Calculations on K₂SnHBr₅ (Cmc2₁, orthorhombic) with r2SCAN+rVV10 yield a nearest neighbours (H–Br) of 1.45 Å, a nearest neighbours (Sn–Br) of 2.86 Å and a nearest neighbours (K–Br) of 3.19 Å.